rhombohedral IrMgO6Zn2 [#146], under 5 GPa pressure by DFT-r2SCAN → D(E) averaged from about 0.2 eV below to about 0.2 eV above EF 0.613 states/eV per atom
trigonal Pt2S2Se4Ta [#156], +2% uniaxial strain parallel to [11-20] by DFT (LDA) → D(E) averaged from about 0.2 eV below to about 0.2 eV above EF 0.284 states/eV per atom
tetragonal HgPt2Sc [#123] by HSE12s → D(E) averaged from about 0.2 eV below to about 0.2 eV above EF 0.324 states/eV per atom, average electron speed at the Fermi level 7.496 10⁵ m/s
tetragonal C2Si2U3 [#139] by DFT-HSE06 (remark: doubtful: it relaxed to a cell whose proportions differ from the given one's by over 8%) → D(E) averaged from about 0.2 eV below to about 0.2 eV above EF 0.434 states/eV per atom, spin polarization ratio near the Fermi energy 0.73 %, maximum site-projected spin moment 2.154 μ_B
CoNiAl3 [Imm2] by DFT (LDA) → D(E) averaged from about 0.2 eV below to about 0.2 eV above EF 0.623 states/eV per atom
tetragonal CdPb2SSe2 [#107], +1.6% biaxial strain parallel to (001), zero out-of-plane strain by DFT-PBEsol → D(E) averaged from about 0.2 eV below to about 0.2 eV above EF 0.082 states/eV per atom, strain-induced change in total energy 5.014 meV per atom, mean in-plane stress (negative in compression) 2.013 GPa
hexagonal Se4Te2Ti3 [#187] by r2SCAN+D3(BJ) → D(E) averaged from about 0.2 eV below to about 0.2 eV above EF 0.507 states/eV per atom
cubic AgLi2Sc [#225], in the ScAgZn2 lattice by MS0 → D(E) averaged from about 0.2 eV below to about 0.2 eV above EF 1.222 states/eV per atom, average electron speed at the Fermi level 2.763 10⁵ m/s
trigonal Ga2LaMgNi2 [#164] by DFT-r2SCAN → D(E) averaged from about 0.2 eV below to about 0.2 eV above EF 0.561 states/eV per atom
trigonal Ag2BiIn5Ni2 [#156], (0001) in-plane biaxial strain of +1.5% by DFT-PBEsol (remark: doubtful) → D(E) averaged from about 0.2 eV below to about 0.2 eV above EF 0.458 states/eV per atom
rock-salt HgSe [Fm-3m], at 6 GPa by DFT-HSE06 → D(E) averaged from about 0.2 eV below to about 0.2 eV above EF 0.372 states/eV per atom, average electron speed at the Fermi level 7.208 10⁵ m/s
cubic CoIrMgSn [#216], in the MgRuIrSn lattice by rSCAN → D(E) averaged from about 0.2 eV below to about 0.2 eV above EF 0.458 states/eV per atom, average electron speed at the Fermi level 5.832 10⁵ m/s, spin polarization ratio near the Fermi energy -4.60 %, maximum site-projected spin moment 1.384 μ_B
hexagonal Co3In3Ni2 [#189] by optPBE-vdW → D(E) averaged from about 0.2 eV below to about 0.2 eV above EF 1.074 states/eV per atom, spin polarization ratio near the Fermi energy -65.03 %, maximum site-projected spin moment 1.286 μ_B
rhombohedral Eu3SnTe5Zn [#160] by DFT-r2SCAN → D(E) averaged from about 0.2 eV below to about 0.2 eV above EF 0.917 states/eV per atom, spin polarization ratio near the Fermi energy 95.74 %, maximum site-projected spin moment 6.934 μ_B
trigonal PdSeSnTe3 [#156] by DFT (LDA) → D(E) averaged from about 0.2 eV below to about 0.2 eV above EF 0.447 states/eV per atom
Zr2Ta2NbNi [C2/m] by DFT-r2SCAN (remark: doubtful: the average over energy may be far from the value at the Fermi level itself, and can even change the other way) → D(E) averaged from about 0.2 eV below to about 0.2 eV above EF 0.912 states/eV per atom
orthorhombic ordered Sr0.5Ca0.5MgAg2 [#25], (010) in-plane biaxial strain of +1.2% by DFT-PBEsol → D(E) averaged from about 0.2 eV below to about 0.2 eV above EF 0.454 states/eV per atom, strain-induced change in total energy 1.329 meV per atom, mean in-plane stress (negative in compression) 0.853 GPa
rhombohedral NaS2V [#160], -1% uniaxial strain parallel to [11-20] by DFT-r2SCAN (remark: not the ground state; doubtful: the cells may be in different spin or electronic states, so their differences needn't come from the stated change) → D(E) averaged from about 0.2 eV below to about 0.2 eV above EF 0.278 states/eV per atom, average electron speed at the Fermi level 1.766 10⁵ m/s, maximum site-projected spin moment 1.900 μ_B
tetragonal Ag6Ni [#139] by DFT-PBEsol → D(E) averaged from about 0.2 eV below to about 0.2 eV above EF 0.441 states/eV per atom, Hill-averaged shear modulus GH 39.18 GPa, E_Hill 106.7 GPa, Poisson's ratio (Voigt–Reuss–Hill average) 0.362, longitudinal wave velocity of the polycrystalline aggregate 4.123 km s⁻¹, aggregate shear-wave velocity VS 1.917 km s⁻¹
trigonal GeSn2Te6 [#164] by vdW-DF3-opt1 → D(E) averaged from about 0.2 eV below to about 0.2 eV above EF 0.587 states/eV per atom
tetragonal CoGe2Ni3 [#99] by DFT-r2SCAN → D(E) averaged from about 0.2 eV below to about 0.2 eV above EF 0.625 states/eV per atom
tetragonal AsNi6Ti [#123], in the TiNi6Sb lattice by DFT-r2SCAN → D(E) averaged from about 0.2 eV below to about 0.2 eV above EF 0.599 states/eV per atom
infinite-layer SrCuO2 [P4/mmm], -2.4% biaxial strain in the (100) plane by DFT-HSE06 → D(E) averaged from about 0.2 eV below to about 0.2 eV above EF 0.141 states/eV per atom, strain-induced change in total energy 9.119 meV per atom, mean in-plane stress (negative in compression) -5.038 GPa
monoclinic LaPbRuSi [#11], -1% uniaxial strain parallel to [010] by r2SCAN+SOC → D(E) averaged from about 0.2 eV below to about 0.2 eV above EF 0.401 states/eV per atom
tetragonal Pd6TaZn [#123], under 9 GPa pressure by DFT-HSE06 (remark: doubtful) → D(E) averaged from about 0.2 eV below to about 0.2 eV above EF 0.227 states/eV per atom
hexagonal Nb5Ta [#189], in the Hf5Ta lattice by r2SCAN-L → D(E) averaged from about 0.2 eV below to about 0.2 eV above EF 1.829 states/eV per atom
tetragonal Cr2Hf4IrRh [#123] by WC → D(E) averaged from about 0.2 eV below to about 0.2 eV above EF 0.770 states/eV per atom, spin polarization ratio near the Fermi energy -37.97 %, maximum site-projected spin moment 0.949 μ_B
orthorhombic FeNi4Rh [#38], +2% biaxial strain parallel to (001), zero out-of-plane strain by DFT-r2SCAN → D(E) averaged from about 0.2 eV below to about 0.2 eV above EF 0.786 states/eV per atom, spin polarization ratio near the Fermi energy -68.79 %, maximum site-projected spin moment 3.154 μ_B
Ni3B2 [P4/mbm], at 6 GPa by LDA (VWN) → D(E) averaged from about 0.2 eV below to about 0.2 eV above EF 0.632 states/eV per atom
tetragonal BrCl5Tl2V [#107] by DFT-PBEsol → D(E) averaged from about 0.2 eV below to about 0.2 eV above EF 0.650 states/eV per atom, spin polarization ratio near the Fermi energy 100 %, maximum site-projected spin moment 1.018 μ_B
Zn4As [Pm-3m] by vdW-DF2 → D(E) averaged from about 0.2 eV below to about 0.2 eV above EF 0.407 states/eV per atom, elastic constant C11 19.29 GPa, elastic constant C12 6.50 GPa, elastic constant C44 -0.50 GPa
tetragonal Al2LaSnZn [#107] by DFT (LDA) → D(E) averaged from about 0.2 eV below to about 0.2 eV above EF 0.541 states/eV per atom